Calculated properties

When *CH2C(CH2)CH2O → *CH2C(CH)CH2O + *H over Ru(10-15) is calculated with optB88-vdW//rev-vdW-DF2 (remark: the same calculation in rev-vdW-DF2 missed its lab check), the reaction barrier measured from the adsorbed reactant is 0.78 eV.

We ran r2SCAN+rVV10//rev-vdW-DF2 on the reaction CH3CH(CH2)OH* → CH3C(CH2)OH* + H* on Mo(110) (remark: the same calculation in rev-vdW-DF2 missed its lab check) and found that its reaction barrier measured from the adsorbed reactant is 0.27 eV.